First-principles data

HSE06 predicts that Ba3ZrHf2O9 in Cmmm has a calculated energy band gap of 4.9 eV.
HSE06@PBE predicts that ordered W0.25Mo0.75Se0.5Te1.5 in P3m1, #156 has a calculated energy band gap of 0.7 eV.
HSE06 predicts that a freestanding sheet of Sb2Te3 (both in-plane lattice constants changed by +1%) has a calculated energy band gap of 0.9 eV.
HSE06+D3(BJ)-ATM predicts that Sc4YN5 in I4/mmm has a calculated energy band gap of 0.9 eV.
PBE0@PBE predicts that MgZn3SSe3 in Pm (+1% biaxial strain in the (001) plane) has a calculated energy band gap of 3.4 eV.
PBE+SOC gives L10 PdZn (ε_[001] = +0.8%, uniaxial) a calculated energy band gap of 0.0 eV.
HSE06@PBE gives H in Cmmm, #65 (shear strain of +2.25% between the [010] and [100] directions) a calculated energy band gap of 9.8 eV. Experimentally, unstrained H2 (solid, P63/mmc) has a band gap of 15.0 eV (solid molecular hydrogen).
vdW-DF-C09 predicts that Si4GeSn3 in Cmm2 (+1.6% biaxial strain in the (001) plane, other dimensions held) has a calculated energy band gap of 0.0 eV.